With r2SCAN, we obtain for an O atom (bonded to 1 In, 2 Ga and 1 Zn; 3.15 Å from the defect) at interstitial H (charge -1; as H on metal; nearest metals Ga at 1.6 Å, Zn at 2.5 Å, Zn at 2.8 Å, Ga at 3.1 Å and Ga at 3.2 Å) in amorphous InGaZnO4 generated with a cooling rate of 270 K/ps (remark: not checked against measurements; a learned potential made the glass; usually not the lowest form at this charge; without the cell's charged background, about 0.2 eV higher per unit of positive charge; with the core hole its sign may differ) an initial-state O 1s core-level binding energy shift relative to the O average in the defect-free film of 0.57 eV and an initial-state oxygen 1s core-electron binding energy minus that of the same atom without the defect of -0.15 eV.